DFT results

Task: estimate the r²SCAN result for Te-substituted AlN (P63mc, N-site dopant fraction 2.78%, dopant concentration 1.3×10²¹ cm⁻³) (neutral dopant superlattice, lattice fixed at the undoped r2SCAN value, C_s site, without SOC) (remark: not checked against measurements; the valence band edge is ill-defined).
Answer: theoretical band centre of the majority-spin Te p impurity band in the band gap above the VBM 0.55 eV, theoretical lower band edge of the majority-spin Te p defect band within the gap, above E_V 0.30 eV, theoretical E_top(Te p, majority spin, in gap) − E_VBM 1.00 eV, filling fraction of the majority-spin Te p impurity level within the gap 100 % and majority-spin Te p gap-level weight on Te 41 %